DFT results

formula	space group	measured	theory	remark	E_f [eV/atom]
La2CoSi	R3m, no. 160	-	GGA-PBEsol	-	-0.5
WNbC2	R3m, no. 160	-	GGA-PBEsol	-	-0.3
Hf2ZrIn3	Cmmm	-	OFR2	-	-0.3
Pb4GeSn3	Cm	-	GGA-PBEsol	-	0.2
La3ScS	Pm-3m, no. 221	-	r²SCAN	-	-0.8
Ba2ZrSnO6	I4/m, no. 87	-	mBEEF	-	-3.1
cadmium gallium oxide	P-42m, no. 111	CdGa2O4 (Fd-3m): formation enthalpy = -324.1 kcal/mol (298 K)	MS2	doubtful: it includes the strain energy of another functional's geometry	-1.5
SrAg2GaZn	Imm2, no. 44	-	GGA-PBEsol	-	-0.2